Task: estimate the DFT (r2SCAN) result for NaBe2H5 in P321.
Answer: decomposition energy per H2 released 0.29 eV per molecule and first-stage gravimetric H2 release capacity 6.57 %

Task: estimate the DFT (PBE) result for Na4UO5 in I4/m.
Answer: calculated smallest direct gap 2.21 eV